Relaxed structures from a DFT study of these cases:
- bis(acetylacetonato)dioxomolybdenum adsorbed on bare Ru(0001)
- the reaction MoO2(acac)2 → C10H13MoO6* + H* (by C-H scission; MoO2(acac)2 = bis(acetylacetonato)dioxomolybdenum) on bare Ru(0001)
- the reaction MoO2(acac)2 → MoO(acac)2* + O* (MoO2(acac)2 = bis(acetylacetonato)dioxomolybdenum) on bare Ru(0001)
- the reaction MoO2(acac)2 → MoO2(acac)* + acac* (MoO2(acac)2 = bis(acetylacetonato)dioxomolybdenum) on bare Ru(0001)

They can include metastable forms and reference structures, such as a clean host or a free molecule. Learned potentials proposed many of the starting structures, and made any amorphous part.

A slab (C10H14MoO6Ru100), relaxed in r2SCAN+rVV10 with the first 50 atoms held:
131
Lattice="13.485 0 0 -6.7425 11.6784 0 0 0 30" pbc="T T F"
Ru 0 1.557 6
Ru 2.697 1.557 6
Ru 5.394 1.557 6
Ru 8.091 1.557 6
Ru 10.788 1.557 6
Ru -1.348 3.893 6
Ru 1.348 3.893 6
Ru 4.045 3.893 6
Ru 6.742 3.893 6
Ru 9.44 3.893 6
Ru -2.697 6.228 6
Ru 0 6.228 6
Ru 2.697 6.228 6
Ru 5.394 6.228 6
Ru 8.091 6.228 6
Ru -4.045 8.564 6
Ru -1.348 8.564 6
Ru 1.348 8.564 6
Ru 4.045 8.564 6
Ru 6.742 8.564 6
Ru -5.394 10.9 6
Ru -2.697 10.9 6
Ru 0 10.9 6
Ru 2.697 10.9 6
Ru 5.394 10.9 6
Ru 1.348 0.779 8.126
Ru 4.045 0.779 8.126
Ru 6.742 0.779 8.126
Ru 9.44 0.779 8.126
Ru 12.136 0.779 8.126
Ru 0 3.114 8.126
Ru 2.697 3.114 8.126
Ru 5.394 3.114 8.126
Ru 8.091 3.114 8.126
Ru 10.788 3.114 8.126
Ru -1.348 5.45 8.126
Ru 1.348 5.45 8.126
Ru 4.045 5.45 8.126
Ru 6.742 5.45 8.126
Ru 9.44 5.45 8.126
Ru -2.697 7.786 8.126
Ru 0 7.786 8.126
Ru 2.697 7.786 8.126
Ru 5.394 7.786 8.126
Ru 8.091 7.786 8.126
Ru -4.045 10.121 8.126
Ru -1.348 10.121 8.126
Ru 1.348 10.121 8.126
Ru 4.045 10.121 8.126
Ru 6.742 10.121 8.126
Ru 2.695 1.563 10.238
Ru 8.086 1.558 10.247
Ru 1.352 3.892 10.25
Ru -2.7 6.23 10.239
Ru 2.699 6.231 10.245
Ru 5.389 6.223 10.241
Ru 6.746 8.547 10.243
Ru -4.044 8.553 10.25
Ru -5.401 10.897 10.241
Ru -2.697 10.907 10.247
Ru 5.384 10.906 10.208
Ru -0.013 1.552 10.265
Ru 5.395 1.555 10.261
Ru 10.794 1.559 10.253
Ru -1.349 3.899 10.261
Ru 4.04 3.891 10.257
Ru 6.739 3.891 10.254
Ru 9.44 3.889 10.253
Ru 0.001 6.23 10.25
Ru 8.095 6.22 10.251
Ru -1.353 8.557 10.252
Ru 1.347 8.563 10.252
Ru 4.038 8.574 10.267
Ru 0.005 10.902 10.258
Ru 2.701 10.895 10.263
Ru 4.082 0.803 12.295
Ru 6.746 0.773 12.308
Ru 9.395 0.803 12.295
Ru -0.027 3.133 12.315
Ru 2.722 3.135 12.297
Ru 5.396 3.121 12.299
Ru 8.097 3.121 12.302
Ru 10.784 3.096 12.304
Ru -1.359 5.445 12.315
Ru 4.043 5.45 12.303
Ru 6.727 5.424 12.291
Ru 9.441 5.399 12.287
Ru 1.37 5.465 12.325
Ru 5.365 7.741 12.281
Ru -2.675 7.806 12.349
Ru 0.02 7.795 12.296
Ru 2.693 7.796 12.303
Ru -4.046 10.132 12.288
Ru -1.304 10.144 12.284
Ru 1.362 10.12 12.3
Ru 6.758 10.09 12.298
Ru 1.372 0.82 12.386
Ru 12.134 0.843 12.354
Ru 8.053 7.751 12.363
Ru 4.012 10.101 12.35
H 0.003 4.691 13.395
O 5.564 10.948 13.663
O 1.734 0.854 14.358
O -4.301 9.98 14.403
C -2.729 8.2 14.501
C -4.088 8.667 14.465
C 8.293 7.748 14.62
Mo -6.152 11.158 14.671
H 8.581 6.717 14.806
H -2.012 8.964 14.796
H -2.577 7.243 14.994
C 7.06 8.122 15.228
H 6.401 6.071 15.356
H 5.111 7.295 15.479
O 6.714 9.318 15.457
O 12.762 0.696 15.613
H -1.407 3.252 15.561
C 6.143 7.057 15.742
C -0.403 1.627 16.447
C -1.401 2.732 16.527
O -5.213 11.166 16.56
H 11.084 2.314 16.657
H 6.212 7.052 16.835
C 0.749 1.622 17.222
C 1.608 0.515 17.305
H -1.177 3.44 17.321
H 3.649 0.407 17.841
H 0.912 2.448 17.898
C 2.682 0.468 18.346
H -4.171 11.236 18.938
H 2.664 1.337 18.998

A slab (C10H14MoO6Ru100), relaxed in r2SCAN+rVV10 with the first 50 atoms held:
131
Lattice="13.485 0 0 -6.7425 11.6784 0 0 0 30" pbc="T T F"
Ru 0 1.557 6
Ru 2.697 1.557 6
Ru 5.394 1.557 6
Ru 8.091 1.557 6
Ru 10.788 1.557 6
Ru -1.349 3.893 6
Ru 1.348 3.893 6
Ru 4.045 3.893 6
Ru 6.742 3.893 6
Ru 9.439 3.893 6
Ru -2.697 6.229 6
Ru 0 6.229 6
Ru 2.697 6.229 6
Ru 5.394 6.229 6
Ru 8.091 6.229 6
Ru -4.046 8.564 6
Ru -1.349 8.564 6
Ru 1.348 8.564 6
Ru 4.045 8.564 6
Ru 6.742 8.564 6
Ru -5.394 10.9 6
Ru -2.697 10.9 6
Ru 0 10.9 6
Ru 2.697 10.9 6
Ru 5.394 10.9 6
Ru 1.348 0.779 8.126
Ru 4.045 0.779 8.126
Ru 6.742 0.779 8.126
Ru 9.439 0.779 8.126
Ru 12.136 0.779 8.126
Ru 0 3.114 8.126
Ru 2.697 3.114 8.126
Ru 5.394 3.114 8.126
Ru 8.091 3.114 8.126
Ru 10.788 3.114 8.126
Ru -1.349 5.45 8.126
Ru 1.348 5.45 8.126
Ru 4.045 5.45 8.126
Ru 6.742 5.45 8.126
Ru 9.439 5.45 8.126
Ru -2.697 7.786 8.126
Ru 0 7.786 8.126
Ru 2.697 7.786 8.126
Ru 5.394 7.786 8.126
Ru 8.091 7.786 8.126
Ru -4.046 10.121 8.126
Ru -1.349 10.121 8.126
Ru 1.348 10.121 8.126
Ru 4.045 10.121 8.126
Ru 6.742 10.121 8.126
Ru 8.087 1.557 10.245
Ru 10.793 1.556 10.244
Ru 1.35 3.892 10.246
Ru 6.738 3.89 10.249
Ru 9.441 3.887 10.25
Ru 0.005 6.226 10.249
Ru -4.049 8.568 10.241
Ru -1.344 8.567 10.24
Ru 1.356 8.562 10.249
Ru 4.046 8.565 10.233
Ru 2.702 10.897 10.249
Ru 2.685 1.547 10.287
Ru -0.001 1.55 10.252
Ru 5.401 1.56 10.26
Ru -1.358 3.897 10.252
Ru 4.05 3.894 10.26
Ru -2.688 6.229 10.254
Ru 2.697 6.232 10.254
Ru 5.4 6.234 10.257
Ru 8.092 6.226 10.254
Ru 6.743 8.58 10.265
Ru -5.391 10.905 10.254
Ru -2.701 10.899 10.267
Ru 0.005 10.898 10.255
Ru 5.403 10.903 10.265
Ru 4.067 0.762 12.328
Ru 6.798 0.751 12.296
Ru 9.442 0.778 12.295
Ru 12.069 0.795 12.29
Ru -0.042 3.145 12.305
Ru 2.695 3.148 12.302
Ru 8.123 3.124 12.291
Ru 10.767 3.106 12.295
Ru 9.445 5.445 12.295
Ru -1.352 5.464 12.292
Ru 1.315 5.489 12.281
Ru 4.063 5.505 12.332
Ru 6.785 5.468 12.282
Ru -2.685 7.741 12.285
Ru 8.092 7.717 12.286
Ru 0.013 7.787 12.302
Ru 2.687 7.806 12.294
Ru 5.397 7.782 12.284
Ru -1.295 10.097 12.284
Ru 1.366 10.117 12.299
Ru 4.016 10.122 12.296
Ru 1.31 0.862 12.424
Ru 5.433 3.106 12.385
Ru -3.923 10.032 12.352
Ru 6.677 10.077 12.368
H 3.811 5.962 14.245
O 4.004 0.837 14.441
O 2.904 3.346 14.355
H 0.665 3.712 14.415
O -3.753 9.741 14.35
O 6.776 9.895 14.437
Mo -5.2 10.838 14.399
C 4.13 3.767 14.476
O 1.083 1.128 14.565
C 5.251 2.876 14.593
C 5.102 1.447 14.689
H -0.896 2.873 14.69
C 4.293 5.188 14.924
H 6.16 3.287 15.02
H 5.323 5.481 15.114
H -0.595 11.295 15.105
H 7.192 1.07 15.16
C 0.064 3.155 15.161
C 6.197 0.673 15.37
C 0.772 1.925 15.552
H 3.679 5.326 15.822
H -0.14 3.829 15.992
H 6.022 0.762 16.451
O -4.888 11.067 16.468
C 1.035 1.578 16.864
C 1.601 0.355 17.256
H 0.787 2.299 17.63
C 1.935 0.111 18.695
H -3.736 11.596 18.781
H -5.319 10.887 19.035
H 1.665 0.95 19.333

A slab (C10H14MoO6Ru100), relaxed in r2SCAN+rVV10 with the first 50 atoms held:
131
Lattice="13.485 0 0 -6.7425 11.6784 0 0 0 30" pbc="T T F"
Ru 0 1.557 6
Ru 2.697 1.557 6
Ru 5.394 1.557 6
Ru 8.091 1.557 6
Ru 10.788 1.557 6
Ru -1.348 3.893 6
Ru 1.348 3.893 6
Ru 4.045 3.893 6
Ru 6.742 3.893 6
Ru 9.44 3.893 6
Ru -2.697 6.228 6
Ru 0 6.228 6
Ru 2.697 6.228 6
Ru 5.394 6.228 6
Ru 8.091 6.228 6
Ru -4.045 8.564 6
Ru -1.348 8.564 6
Ru 1.348 8.564 6
Ru 4.045 8.564 6
Ru 6.742 8.564 6
Ru -5.394 10.9 6
Ru -2.697 10.9 6
Ru 0 10.9 6
Ru 2.697 10.9 6
Ru 5.394 10.9 6
Ru 1.348 0.779 8.126
Ru 4.045 0.779 8.126
Ru 6.742 0.779 8.126
Ru 9.44 0.779 8.126
Ru 12.136 0.779 8.126
Ru 0 3.114 8.126
Ru 2.697 3.114 8.126
Ru 5.394 3.114 8.126
Ru 8.091 3.114 8.126
Ru 10.788 3.114 8.126
Ru -1.348 5.45 8.126
Ru 1.348 5.45 8.126
Ru 4.045 5.45 8.126
Ru 6.742 5.45 8.126
Ru 9.44 5.45 8.126
Ru -2.697 7.786 8.126
Ru 0 7.786 8.126
Ru 2.697 7.786 8.126
Ru 5.394 7.786 8.126
Ru 8.091 7.786 8.126
Ru -4.045 10.121 8.126
Ru -1.348 10.121 8.126
Ru 1.348 10.121 8.126
Ru 4.045 10.121 8.126
Ru 6.742 10.121 8.126
Ru -0.01 1.561 10.233
Ru 2.703 1.561 10.227
Ru 1.345 3.892 10.247
Ru 6.743 3.894 10.246
Ru -2.692 6.234 10.248
Ru 4.044 8.565 10.235
Ru 6.743 8.562 10.248
Ru -5.398 10.897 10.245
Ru 2.698 10.9 10.246
Ru 5.405 1.564 10.258
Ru 8.101 1.556 10.253
Ru 10.784 1.554 10.262
Ru -1.351 3.893 10.252
Ru 4.05 3.895 10.265
Ru 9.443 3.893 10.255
Ru 0.002 6.229 10.256
Ru 2.694 6.229 10.253
Ru 5.393 6.229 10.257
Ru 8.094 6.229 10.258
Ru -4.044 8.57 10.258
Ru -1.349 8.567 10.253
Ru 1.351 8.563 10.253
Ru -2.701 10.897 10.264
Ru -0.004 10.896 10.259
Ru 5.389 10.909 10.268
Ru 1.343 0.81 12.283
Ru 4.054 0.782 12.303
Ru 6.799 0.761 12.33
Ru 9.446 0.765 12.289
Ru 0 3.139 12.282
Ru 2.658 3.11 12.313
Ru 8.132 3.142 12.284
Ru 10.779 3.132 12.302
Ru -1.349 5.452 12.3
Ru 1.297 5.466 12.29
Ru 6.79 5.472 12.287
Ru 9.441 5.454 12.299
Ru 8.094 7.734 12.293
Ru -2.684 7.758 12.296
Ru 0.007 7.788 12.309
Ru 2.679 7.812 12.292
Ru 5.396 7.768 12.28
Ru -1.336 10.075 12.29
Ru 1.357 10.1 12.295
Ru 3.999 10.109 12.295
Ru 6.657 10.062 12.326
Ru 12.122 0.805 12.37
Ru 5.43 3.131 12.36
Ru 4.042 5.497 12.353
Ru -4 10.091 12.37
H 3.631 6.049 14.147
H 6.982 0.226 14.258
O 6.644 9.989 14.349
O 4.285 0.886 14.355
O 2.833 3.294 14.377
O -4.092 10.207 14.429
Mo -5.548 11.236 14.415
C 5.306 1.663 14.513
C 4.003 3.846 14.481
O 12.715 0.878 14.584
C 5.23 3.094 14.559
H 11.036 3.205 14.666
C 4.043 5.282 14.902
C 6.574 1.008 14.972
H 6.089 3.612 14.968
H 10.323 1.629 15.059
H 7.371 1.707 15.214
H 5.024 5.625 15.221
C 12.415 1.781 15.438
C 11.049 2.37 15.398
H 3.296 5.428 15.689
H 6.331 0.374 15.831
O 1.601 0.751 15.946
C -0.145 2.279 16.373
H 10.759 2.794 16.359
C 1.141 1.801 16.541
H 3.021 2.658 16.936
H -0.46 3.109 16.989
C 2.102 2.443 17.484
H 1.703 3.356 17.919
H 2.357 1.738 18.279

A slab (C10H14MoO6Ru100), relaxed in r2SCAN+rVV10 with the first 50 atoms held:
131
Lattice="13.485 0 0 -6.7425 11.6784 0 0 0 30" pbc="T T F"
Ru 0 1.557 6
Ru 2.697 1.557 6
Ru 5.394 1.557 6
Ru 8.091 1.557 6
Ru 10.788 1.557 6
Ru -1.349 3.893 6
Ru 1.348 3.893 6
Ru 4.045 3.893 6
Ru 6.742 3.893 6
Ru 9.439 3.893 6
Ru -2.697 6.229 6
Ru 0 6.229 6
Ru 2.697 6.229 6
Ru 5.394 6.229 6
Ru 8.091 6.229 6
Ru -4.046 8.564 6
Ru -1.349 8.564 6
Ru 1.348 8.564 6
Ru 4.045 8.564 6
Ru 6.742 8.564 6
Ru -5.394 10.9 6
Ru -2.697 10.9 6
Ru 0 10.9 6
Ru 2.697 10.9 6
Ru 5.394 10.9 6
Ru 1.348 0.779 8.126
Ru 4.045 0.779 8.126
Ru 6.742 0.779 8.126
Ru 9.439 0.779 8.126
Ru 12.136 0.779 8.126
Ru 0 3.114 8.126
Ru 2.697 3.114 8.126
Ru 5.394 3.114 8.126
Ru 8.091 3.114 8.126
Ru 10.788 3.114 8.126
Ru -1.349 5.45 8.126
Ru 1.348 5.45 8.126
Ru 4.045 5.45 8.126
Ru 6.742 5.45 8.126
Ru 9.439 5.45 8.126
Ru -2.697 7.786 8.126
Ru 0 7.786 8.126
Ru 2.697 7.786 8.126
Ru 5.394 7.786 8.126
Ru 8.091 7.786 8.126
Ru -4.046 10.121 8.126
Ru -1.349 10.121 8.126
Ru 1.348 10.121 8.126
Ru 4.045 10.121 8.126
Ru 6.742 10.121 8.126
Ru 2.701 1.561 10.249
Ru -1.35 3.898 10.247
Ru 1.344 3.898 10.249
Ru 4.043 3.883 10.246
Ru 6.741 3.89 10.249
Ru -0.002 6.23 10.243
Ru 8.092 6.226 10.246
Ru -1.351 8.568 10.246
Ru 4.036 8.556 10.203
Ru -0.008 10.902 10.242
Ru -0.006 1.555 10.264
Ru 5.399 1.556 10.251
Ru 8.091 1.557 10.261
Ru 10.78 1.561 10.255
Ru 9.439 3.898 10.252
Ru -2.695 6.234 10.255
Ru 2.689 6.243 10.259
Ru 5.4 6.238 10.252
Ru -4.049 8.564 10.251
Ru 1.357 8.554 10.255
Ru 6.728 8.558 10.268
Ru -5.388 10.905 10.255
Ru -2.704 10.895 10.272
Ru 2.714 10.896 10.253
Ru 5.372 10.899 10.275
Ru 1.373 0.838 12.296
Ru 6.777 0.767 12.293
Ru 9.406 0.789 12.309
Ru 5.424 3.15 12.29
Ru 8.091 3.115 12.299
Ru 0.001 3.165 12.286
Ru 2.685 3.168 12.281
Ru 10.766 3.161 12.291
Ru 4.052 5.394 12.287
Ru -1.351 5.463 12.301
Ru 1.357 5.474 12.306
Ru 6.73 5.462 12.299
Ru 9.445 5.455 12.299
Ru 8.077 7.736 12.294
Ru -2.67 7.768 12.297
Ru 0.013 7.792 12.304
Ru -1.302 10.083 12.293
Ru 6.768 10.124 12.33
Ru 1.305 10.153 12.286
Ru 4.092 0.804 12.366
Ru 12.12 0.889 12.365
Ru 2.612 7.73 12.367
Ru 5.453 7.702 12.353
Ru -4.033 10.082 12.383
Ru 4.018 10.133 12.414
O 4.031 8.427 13.54
H 4.537 1.442 14.064
O 1.604 0.858 14.341
C 2.679 0.129 14.438
O 12.277 0.968 14.429
O 6.974 10.186 14.422
Mo 5.111 10.948 14.523
C -4.133 10.37 14.597
C -5.332 9.621 14.661
C 3.945 0.807 14.85
H 7.365 7.632 14.914
H -3.26 9.877 15.007
H 0.546 11.557 15.02
O 3.247 11.489 15.174
H 4.676 0.127 15.282
H -4.407 7.815 15.371
C 8.104 8.302 15.364
H 3.691 1.617 15.537
C 2.349 10.859 15.837
H 4.202 6.947 15.911
O 4.873 9.539 15.973
C 1.055 11.575 15.998
H 7.975 0.946 16.236
C 3.783 8.949 16.343
C 2.539 9.565 16.329
H 7.783 8.49 16.397
H 0.417 11.108 16.746
C 3.955 7.542 16.798
H 1.696 9.042 16.755
H 3.054 7.14 17.254
H 4.799 7.467 17.485

A slab (C10H14MoO6Ru100), relaxed in r2SCAN+rVV10 with the first 50 atoms held:
131
Lattice="13.485 0 0 -6.7425 11.6784 0 0 0 30" pbc="T T F"
Ru 0 1.557 6
Ru 2.697 1.557 6
Ru 5.394 1.557 6
Ru 8.091 1.557 6
Ru 10.788 1.557 6
Ru -1.348 3.893 6
Ru 1.348 3.893 6
Ru 4.045 3.893 6
Ru 6.742 3.893 6
Ru 9.44 3.893 6
Ru -2.697 6.228 6
Ru 0 6.228 6
Ru 2.697 6.228 6
Ru 5.394 6.228 6
Ru 8.091 6.228 6
Ru -4.045 8.564 6
Ru -1.348 8.564 6
Ru 1.348 8.564 6
Ru 4.045 8.564 6
Ru 6.742 8.564 6
Ru -5.394 10.9 6
Ru -2.697 10.9 6
Ru 0 10.9 6
Ru 2.697 10.9 6
Ru 5.394 10.9 6
Ru 1.348 0.779 8.126
Ru 4.045 0.779 8.126
Ru 6.742 0.779 8.126
Ru 9.44 0.779 8.126
Ru 12.136 0.779 8.126
Ru 0 3.114 8.126
Ru 2.697 3.114 8.126
Ru 5.394 3.114 8.126
Ru 8.091 3.114 8.126
Ru 10.788 3.114 8.126
Ru -1.348 5.45 8.126
Ru 1.348 5.45 8.126
Ru 4.045 5.45 8.126
Ru 6.742 5.45 8.126
Ru 9.44 5.45 8.126
Ru -2.697 7.786 8.126
Ru 0 7.786 8.126
Ru 2.697 7.786 8.126
Ru 5.394 7.786 8.126
Ru 8.091 7.786 8.126
Ru -4.045 10.121 8.126
Ru -1.348 10.121 8.126
Ru 1.348 10.121 8.126
Ru 4.045 10.121 8.126
Ru 6.742 10.121 8.126
Ru 2.702 1.553 10.243
Ru 1.34 3.898 10.246
Ru 6.741 3.887 10.248
Ru -0.002 6.228 10.243
Ru -1.358 8.564 10.244
Ru 4.034 8.557 10.207
Ru -2.701 10.895 10.23
Ru -0.008 10.9 10.246
Ru -0.011 1.551 10.274
Ru 5.395 1.558 10.252
Ru 8.092 1.557 10.253
Ru 10.783 1.56 10.258
Ru -1.35 3.897 10.25
Ru 4.043 3.886 10.253
Ru 9.438 3.896 10.256
Ru -2.697 6.23 10.254
Ru 2.689 6.239 10.263
Ru 5.397 6.235 10.256
Ru 8.091 6.223 10.251
Ru -4.046 8.572 10.254
Ru 1.354 8.553 10.257
Ru 6.721 8.559 10.275
Ru -5.382 10.893 10.254
Ru 2.708 10.898 10.251
Ru 5.37 10.9 10.27
Ru 1.381 0.837 12.292
Ru 4.094 0.782 12.293
Ru 6.755 0.764 12.299
Ru 9.401 0.785 12.303
Ru 2.702 3.143 12.282
Ru 5.4 3.116 12.293
Ru 8.09 3.108 12.3
Ru -0.006 3.162 12.287
Ru 10.767 3.151 12.295
Ru 4.052 5.394 12.292
Ru 9.444 5.443 12.299
Ru -1.356 5.462 12.303
Ru 1.353 5.467 12.306
Ru 6.731 5.454 12.303
Ru 8.084 7.739 12.292
Ru -2.667 7.772 12.297
Ru 0.01 7.787 12.303
Ru -1.328 10.11 12.292
Ru 6.773 10.116 12.347
Ru 1.304 10.152 12.286
Ru 12.111 0.864 12.377
Ru 2.607 7.729 12.37
Ru 5.457 7.7 12.363
Ru 4.026 10.138 12.393
Ru -4.043 10.085 12.475
O 4.026 8.446 13.534
O 7.242 10.278 14.345
O 1.653 1.082 14.358
O 12.259 0.854 14.484
C -4.955 9.796 14.451
Mo 5.316 10.798 14.518
C -3.87 10.734 14.625
C 2.707 0.476 14.748
H 7.932 7.73 14.716
H -2.973 10.327 15.08
H 0.741 10.612 15.086
H 3.736 2.289 15.243
H -3.884 8.091 15.215
C 8.586 8.483 15.185
O 3.406 10.99 15.208
H 4.694 0.811 15.529
C 3.696 1.25 15.571
O 5.347 9.33 15.937
C 2.643 10.247 15.92
H 5.096 6.68 16.123
C 1.242 10.727 16.062
H 8.211 8.626 16.207
H 7.977 0.117 16.285
C 4.39 8.629 16.447
C 3.068 9.043 16.487
H 3.353 1.231 16.613
H 0.689 10.169 16.814
C 4.81 7.301 16.979
H 2.341 8.421 16.987
H 4.013 6.804 17.527
H 5.694 7.408 17.61
